r²SCAN predicts that BaLaCuTe3 (Pnma, #62) has a lattice thermal conductivity in its best direction at 300 K by the Boltzmann equation in r2SCAN of 1.45 W/(m K).